Calculated properties

Crystal  Functional  Remark  Result
monolayer tin monoxide stacked on monolayer BiITe  r²SCAN+rVV10 with HSE06 band edges  -  band offset CBM(SnO) − CBM(BiITe) 2.42 eV
monolayer PtSeTe stacked on monolayer PtTeS  r²SCAN+rVV10 with HSE06 band edges  unreliable, as it has next to no gap  band offset CBM(PtSeTe) − CBM(PtTeS) 1.09 eV
monolayer molybdenum disulfide stacked on monolayer tin diselenide  r²SCAN+rVV10 with HSE06 band edges  -  band offset CBM(MoS2) − CBM(SnSe2) 0.894 eV
monolayer MoTeS stacked on monolayer zirconium disulfide  r²SCAN+rVV10 with HSE06 band edges  -  band offset CBM(MoTeS) − CBM(ZrS2) 0.244 eV
monolayer cadmium chloride stacked on monolayer PtSTe  r²SCAN+rVV10 with HSE06 band edges  -  band offset CBM(CdCl2) − CBM(PtSTe) 0.186 eV
monolayer WTeS stacked on monolayer platinum diselenide  r²SCAN+rVV10 with HSE06 band edges  -  band offset CBM(WTeS) − CBM(PtSe2) -0.261 eV
monolayer PtSeTe stacked on monolayer molybdenum ditelluride  r²SCAN+rVV10 with HSE06 band edges  -  band offset CBM(PtSeTe) − CBM(MoTe2) 0.0659 eV
MgAl2Se4 on ZrSe3  r²SCAN+rVV10 with HSE06 band edges  -  band offset CBM(MgAl2Se4) − CBM(ZrSe3) 1.31 eV